First-principles data

According to DFT (r2SCAN), Pd5SnGe2 [I4/mcm] has a bulk modulus K of 152 GPa. According to hybrid DFT (HSE06), Ca2Tm3As3TeS [Cm] (remark: 4f levels left out) has a computed energy band gap of 0.6 eV. At the r²SCAN, from the optical spectrum level, Mg13GeO12 [R-3m] shows a Drude plasma frequency of 3.28 eV. According to DFT (r2SCAN), Si15As11 [P2/m] has a D_calc of 3.17 g cm⁻³, an E_compound − E_competing phases of 29 meV/atom and a cohesive energy (E_coh) of 3.98 eV/atom. According to r²SCAN with the coupling to phonons, Mo2Tc [P4_2/mmc] has a linear specific heat coefficient at the r2SCAN level of 13.58 mJ/(mol K²). According to r²SCAN+rVV10, SF4 [Fdd2] has a D_calc of 2.47 g cm⁻³, an E_compound − E_competing phases of 66 meV/atom and a cohesive energy (E_coh) of 3.09 eV/atom. According to DFT (r2SCAN), the (211) surface of Al4GeAs2Se [I-4] has an E_surf of 0.9 J/m2. According to phonons at Γ and the response to a field (r²SCAN), Ba3BiN [P63/mmc] (temperature: 900, bands: hse06, carriers: holes, doping: 19) has a DC dielectric constant specified in the AMSET settings of 34.5 and a ħω_po of 20 meV. At the DFT (PBEsol) level, a (100)-oriented surface of Ga [Pnnm] shows an E_surf of 0.4 J/m2. When Ga (Cmce) is measured, the mean surface energy is 0.77 J/m² (293 K). According to r²SCAN+U, AlWO4 [Cmmm] has a bulk modulus K of 258 GPa. According to DFT (r2SCAN), Cu3Zn [I4/mmm] has a volume of 12 Å³ per atom. At the HSEsol level, Ca3MgTa2N6 [C2/m] shows a magnetic moment per atom of 0.0 μ_B/atom. According to DFT (r2SCAN), K3H2 [P-3m1] has a magnetic moment per atom of 0.0 μ_B/atom. At the DFT (r2SCAN) level, Ba6Mn5O13 [C2] shows a magnetic moment per atom of 0.0 μ_B/atom. At the Boltzmann equation in PET-MAD, on a structure that the potential relaxed and DFT didn't level, ZnBe2Te3 [P3m1] (temperature: 300) shows an average phonon thermal conductivity at 300 K from Boltzmann transport with an ML potential of 22.14 W/m·K, a lattice thermal conductivity along the most conductive direction at 300 K from the Boltzmann transport equation with a machine-learned potential of 25.04 W/m·K, a lattice thermal conductivity along the least conductive direction at 300 K (BTE, machine-learned potential) of 16.35 W/m·K, a κL anisotropy (max/min) at 300 K from the phonon BTE with an ML potential of 1.53, an isotopically pure mean κL at 300 K (MLIP, BTE) of 24.67 W/m·K and an average phonon linewidth-to-frequency ratio at 300 K from the Boltzmann transport equation with a machine-learned interatomic potential of 0.61 %. At the DFT (r2SCAN) level, Ag2Be6ScAlO10 [P-3m1] shows a bulk modulus K of 187 GPa. According to DFT (r2SCAN), InS [Pbca] has a bulk modulus K of 22 GPa. At the anisotropic Eliashberg theory in r²SCAN level, NbGe [Pnma] (spin-orbit: if heavy) shows a superconducting transition temperature from anisotropic Eliashberg theory in r2SCAN, including any correction for spin-orbit coupling of 12.0 K. According to DFT (r2SCAN), La8Ti2Nb2W12O51 [P-3] has a shear modulus of 97 GPa and a Young modulus of 251 GPa. At the DFT (r2SCAN) level, RaPbDyTaO6 [P2_1/c] shows an E_f of -3.0 eV/atom. According to DFT (r2SCAN), NiCuAl4 [P4/mmm] has a D_calc of 4.15 g cm⁻³, an E_compound − E_competing phases of 40 meV/atom, a cohesive energy (E_coh) of 4.16 eV/atom and a total density of states (TDOS) at EF of 0.35 per eV per atom. According to r²SCAN+rVV10, CsAlSb4 [Pnma] (temperature: 300) has a κL,c(300 K) from DFT (r2SCAN) + phonon BTE of 0.74 W/m·K. At the Boltzmann equation in PET-MAD, on a structure that the potential relaxed and DFT didn't level, BaAs2O6 [C2] (temperature: 300) shows an average phonon linewidth-to-frequency ratio at 300 K from the Boltzmann transport equation with a machine-learned interatomic potential of 12.90 %. According to DFT (r2SCAN), MgSnP2 [P-4m2] has a D_calc of 3.42 g cm⁻³, an E_compound − E_competing phases of 19 meV/atom and a cohesive energy (E_coh) of 3.33 eV/atom.